Simulation summary

diamond cubic Si (Fd-3m, cubic), Ge_Si–N_Si complex, charge 0, spin 1/2, about C3v symmetry, nucleus: Ge with 3 Si at 2.37 Å, part of the defect and with the most spin / r2SCAN on HSE06 geometries (remark: sensitive to the k-mesh) / Voronoi atomic spin population ρ 0.485 electrons